La2FeCoSi2 (P-4m2) by DFT (r2SCAN) → mean density of states in a window of roughly ±0.4 eV centred on EF 0.518 states/eV per atom
AgCu2Sn (P2_1/m), (010) slab, 8.7 Å thick film by PET-OMAD-S (machine-learned potential) → E_surf 0.91 J m⁻²
Mg2Si (Fm-3m), neutral Si-on-Mg antisite, 24-atom cell by DFT (r2SCAN) (remark: doubtful) → total spin moment per cell 0.222 μB, maximum spin magnetic moment on a single atom 0.029 μB
TiZrCN (R3m), neutral vacancy on the Ti sublattice, vs. pure elements, 28 atoms/cell by AM05 (remark: doubtful: it includes the strain energy of another functional's geometry) → formation energy E_f 6.22 eV
CoICl, freestanding sheet by optB86b-vdW → mean density of states in a window of roughly ±0.4 eV centred on EF 0.911 states/eV per atom, spin polarization near the Fermi level -14.95 %, maximum spin magnetic moment on a single atom 2.233 μB
RuIr (R-3m), Ni substituting for Ru, 1 in 16 by DFT (r2SCAN) → a-axis length 2.695 Å, lattice parameter c 13.22 Å, mean distance between the dopant and its 12 nearest neighbours 2.690 Å, ΔV_atom/V_atom -0.516 %
Zn6S5Se (P3m1), neutral Zn vacancy (site 4 of 6), 36-atom cell, from the pure elements by PBE+D3(BJ) → formation energy E_f 4.07 eV
w-BN (P6_3mc), (11-20) slab, 6.4 Å thick film by DFT (PBE) → mean NN distance 1.495 Å, geometric slab thickness excluding atomic radii 5.027 Å, shortest interatomic distance 1.416 Å
Ga2AlP3 (P3m1), (11-20) slab, 5.7 Å thick film by WC (remark: doubtful: it includes the strain energy of another functional's geometry) → E_surf 1.00 J m⁻²
VCoSi, slab model of the (110) surface, with a thickness of about 12 Å, orientation given in the ordered crystal's own axes by DFT (PBE) → electron work function 4.41 eV
TiCrH (Amm2) by PW91 → mean density of states in a window of roughly ±0.2 eV centred on EF 0.800 states/eV per atom, Fermi velocity averaged over the Fermi surface 3.291 10⁵ m/s
ZrTi2N3 (Immm) by DFT (r2SCAN) (remark: doubtful: it includes the strain energy of another functional's geometry) → energy of mixing ΔE_mix (reference states: ZrN and TiN, both in space group Fm-3m) 53.07 meV/atom
AgNiIn (I4mm), (100) slab, 9.4 Å thick film by DFT (r2SCAN) → E_surf 1.02 J m⁻²
Th2SiGeO8 (I-4m2), In at the Ge position, sublattice concentration 1/4 by PET-OMat-S (machine-learned potential) → ΔE_sub 2.32 eV
ThRu2Ge2 (I4/mmm), (100) slab, 8.5 Å thick film by DFT (r2SCAN) → mean density of states in a window of roughly ±0.2 eV centred on EF 0.637 states/eV per atom
ordered Si1.5Sn0.5C (P321) by DFT-LDA → E_form 0.31 eV per atom
Au2TlGa3 (Fmm2) by DFT (PBE) → calculated Eg 0.00 eV
In3GaSe2S2 (R3m), neutral vacancy on the In sublattice (next to 1 Ga and 3 S), 32-atom supercell by PBE+D3(BJ) → mean outward relaxation of the nearest neighbours around the defect 0.088 Å, maximum atomic displacement in the host lattice 1.183 Å
SnGe2Sb6S3Te9 (Cm) by rVV10 → calculated HOMO-LUMO energy gap ΔEHL 0.134 eV
ordered Cd0.5Zn0.5O (P3m1), (11-20) slab, 10.1 Å thick film by HSE06+D3(BJ) → calculated Eg 2.02 eV
cubic PdSe2, Sb at the Se position, 12.5% Sb substitution by rev-vdW-DF2 → a-axis length 6.268 Å, mean distance between the dopant and its 4 nearest neighbours 2.637 Å, ΔV_atom/V_atom 2.003 %
ordered Sn0.2Si0.8C (P3m1), Bi at the Sn position, sublattice concentration 1/4 by r²SCAN+rVV10 (remark: doubtful: it includes the strain energy of another functional's geometry) → ΔE_sub 3.17 eV
LaYO3 (P-3m1), (11-20) surface, 3.8 Å film by r²SCAN+D3(BJ)-ATM → E_surf 1.21 J m⁻²
TiPtSe4 (P-3m1), Ta at the Ti position, sublattice concentration 1/4 by rev-vdW-DF2 (remark: doubtful: it includes the strain energy of another functional's geometry) → ΔE_sub 1.12 eV